Simulation summary

Q: What does r2SCAN meta-GGA give for ordered MgS0.5Se0.5 (space group P-4m2) ((100) biaxial strain, ε = +1.5%) (remark: without LO-TO splitting)?
A: The highest zone-center phonon frequency is 331 cm⁻¹.

Q: What does HSE06 hybrid DFT give for ReFePd (space group P3m1) (remark: not the ground state; doubtful; without LO-TO splitting)?
A: The highest zone-center phonon frequency is 314 cm⁻¹.

Q: What does r2SCAN meta-GGA give for SrLu2S2H4 (space group I4/mmm) (+0.5% [100] uniaxial strain) (remark: without LO-TO splitting)?
A: The highest zone-center phonon frequency is 1133 cm⁻¹.

Q: What does r2SCAN meta-GGA give for NbAgRu (space group P63/mmc) (keeping the NbCuAg lattice) (remark: without LO-TO splitting)?
A: The highest zone-center phonon frequency is 278 cm⁻¹.

Q: What does r2SCAN meta-GGA give for ordered In0.2Ga0.4Al0.4As (space group I-4m2) (-3% [110] uniaxial strain) (remark: without LO-TO splitting)?
A: The highest zone-center phonon frequency is 390 cm⁻¹.

Task: estimate the r2SCAN meta-GGA result for InGa5As6 (space group P-4m2) (remark: without LO-TO splitting).
Answer: highest zone-center phonon frequency 277 cm⁻¹

Task: estimate the rev-vdW-DF2 result for PdSnSe4 (space group C2/m) (remark: without LO-TO splitting).
Answer: highest zone-center phonon frequency 238 cm⁻¹

Task: estimate the HSE06 hybrid DFT result for Mn2CdSi (space group P4/mmm) (remark: doubtful; without LO-TO splitting).
Answer: highest zone-center phonon frequency 232 cm⁻¹

Task: estimate the r2SCAN meta-GGA result for TiPtHg (space group P4/nmm) (+1.2% shear strain between [100] and [001]) (remark: without LO-TO splitting).
Answer: highest zone-center phonon frequency 257 cm⁻¹

Q: What does DFT (PBEsol) give for ordered Cs0.5Rb0.5InBr3 (space group Cm) (remark: without LO-TO splitting)?
A: The highest zone-center phonon frequency is 227 cm⁻¹.

Task: estimate the r2SCAN meta-GGA result for Os4Al3Si (space group P4/mmm) (on the lattice of Fe4Al3Si) (remark: doubtful: it relaxed to a cell whose proportions differ from the given one's by over 8%; without LO-TO splitting).
Answer: highest zone-center phonon frequency 461 cm⁻¹

Task: estimate the r2SCAN meta-GGA result for Rb2AgInCl6 (space group Fm-3m) (keeping the Rb2AgGaCl6 lattice) (remark: without LO-TO splitting).
Answer: highest zone-center phonon frequency 335 cm⁻¹

Q: What does DFT (PBEsol) give for Au2AgPd3In2 (space group C222) (remark: without LO-TO splitting)?
A: The highest zone-center phonon frequency is 183 cm⁻¹.

Q: What does MACE-MPA-0 (machine-learned potential) give for WMo5N3 (space group P3m1) (remark: without LO-TO splitting)?
A: The highest zone-center phonon frequency is 498 cm⁻¹.

Task: estimate the SevenNet-l3i5 (machine-learned potential) result for K3PS3 (space group R3m) (remark: without LO-TO splitting).
Answer: highest zone-center phonon frequency 387 cm⁻¹

Task: estimate the SevenNet-0 (machine-learned potential) result for Mg7ZnSi4 (space group P-43m) (remark: without LO-TO splitting).
Answer: highest zone-center phonon frequency 281 cm⁻¹